First-principles data

PtTaS2Se2 (#12)
functional: MACE-MPA-0 (machine-learned potential)
remark: doubtful: it includes the strain energy of another functional's geometry
E_f: -0.50 eV per atom

HgAu (#194)
functional: PBE+D3(BJ)
E_f: 0.04 eV per atom

Ca2PbTiO6 (I4/m)
functional: DFT-PBE
E_f: -2.34 eV per atom

SnSi3C4 (#156)
functional: DFT-PBE
E_f: 0.12 eV per atom